First-principles data

Within r2SCANh, La2Ti3O9 (P21/m) is found to have a formation enthalpy of -3.60 eV per atom.
molybdenum sulfide selenide (P-6m2) (temperature: 300) was studied in r2SCAN+D4, where its lattice thermal conductivity along the most conductive direction at room temperature (dispersion-corrected r2SCAN) equals 69.4 W/m-K, its directionally averaged lattice thermal conductivity κl at room temperature for a monoisotopic composition (Peierls–Boltzmann equation, r2SCAN) equals 53.42 W/m-K, its proportion of heat-carrying phonon scattering due to four-phonon interactions in an r2SCAN BTE calculation at room temperature equals 2.0 %, its Λ50 at room temperature (phonon BTE, r2SCAN) equals 143.4 nm, its lattice thermal conductivity along the a axis at room temperature from the Boltzmann transport equation with r2SCAN equals 69.41 W/m-K and its b-axis lattice thermal conductivity at room temperature from the Boltzmann transport equation with r2SCAN equals 69.41 W/m-K.
CsBi (P212121) was studied in DFT-HSE06, where its theoretical energy band gap equals 0.78 eV.
Co2Ti10N5TeI2 (P-4m2) was studied in DFT-r2SCAN, where its ρ_calc equals 4.94 g/cm3, its ΔE vs. competing phases equals 98 meV atom⁻¹, its E_coh equals 5.48 eV per atom and its density of states at the Fermi level equals 0.46 per eV per atom.
Be7SiN6 (R-3m) was studied in DFT-r2SCAN, where its G-modulus equals 161 GPa and its Young's modulus equals 386 GPa.
MgCd2Sb2 (P-3m1) was studied in r2SCAN+rVV10, where its incompressibility equals 50 GPa.
orthorhombic yttrium trifluoride (Pnma) was studied in HSE06+D3, where its theoretical energy band gap equals 10.33 eV.
CaMgAl4C4 (P2/m) was studied in DFT-r2SCAN, where its net magnetic moment μ equals 0.00 μB/atom.
Within DFT-r2SCAN, Ti2NbO5N (P21/c) is found to have a net magnetic moment μ of 0.00 μB/atom.
Within DFT-r2SCAN, Na7Sr8Mg9 (P-3m1) is found to have a formation enthalpy of -0.04 eV per atom.
Within DFT-r2SCAN, AgAlSi2As4 (I-42m) is found to have a net magnetic moment μ of 0.00 μB/atom.
Sc2SnSe4 (Pnma) was studied in r2SCAN+rVV10, where its ρ_calc equals 4.97 g/cm3, its ΔE vs. competing phases equals 25 meV atom⁻¹ and its E_coh equals 4.77 eV per atom.
Dy5Se6S (C2/m) was studied in r2SCAN+rVV10 (remark: 4f moments left out), where its net magnetic moment μ equals 0.00 μB/atom.
BiHgSe (P-3m1) was studied in r2SCAN+rVV10, where its G-modulus equals 7 GPa and its Young's modulus equals 19 GPa.
Sr3LaBi3 (P213) (temperature: 600, bands: hse06, carriers: electrons, doping: 19) was studied in strained cells' levels (r2SCAN, without spin-orbit coupling), where its deformation potential constant E1 for electrons equals 2.0 eV.
LiW2O6 (P42/mnm) was studied in DFT-r2SCAN, where its largest site-resolved magnetic moment equals 0.07 Bohr magnetons, its μ0M equals 0.03 T and its absolute spin polarisation at the Fermi level equals 23 %.
LiHoMgWN4 (Pc) was studied in DFT-r2SCAN, where its ρ_calc equals 6.71 g/cm3 and its ΔE vs. competing phases equals 16 meV atom⁻¹.
Within DFT-r2SCAN, Si2ON2 (Cmc21) is found to have an incompressibility of 136 GPa.
Within G0W0@HSE06 with spin-orbit coupling, Sc2Te3 (C2/m) (start: HSE06) is found to have an energy margin of the topological classification (G0W0) of 0.69 eV and an E_inv (G0W0, negative for inverted bands) of 0.69 eV.
Within DFT-HSE06, Rb3LiBr4 (C2/m) is found to have a theoretical direct gap Eg^dir of 4.88 eV.
Within r2SCAN+rVV10, quasi-harmonic to first order, AgScTe2 (P-3m1) is found to have a direction-averaged linear expansion coefficient αL(300 K) computed with the r2SCAN functional of 18.4 10⁻⁶/K, a r2SCAN Grüneisen parameter γ at room temperature of 2.11 and a r2SCAN thermal pressure coefficient at room temperature of 3.25 MPa/K.
Within SCAN, CaPt6O8 (Pm-3) is found to have a net magnetic moment μ of 0.00 μB/atom.
LiTi2O4 spinel was studied in DFT-r2SCAN (remark: the magnetic order is undecided), where its net magnetic moment μ equals 0.08 μB/atom.
Within r2SCAN+U, LiMoO2 (I41/amd) is found to have a minimum zone-centre optical phonon frequency over the two magnetic orderings of 188 cm⁻¹ and a Γ-point spin-phonon shift of 40 cm⁻¹.